Formula & Symmetry & Case & Method & Remark & Maximum zone-center phonon frequency (no LO-TO splitting) [cm-1] \\
\hline
Al2RuZr & F-43m, #216 & - & DFT (PBEsol) & without LO-TO splitting & 342 \\
AlInSc2N4 & P3m1, #156 & at p = 8 GPa & r2SCAN meta-GGA & without LO-TO splitting & 777 \\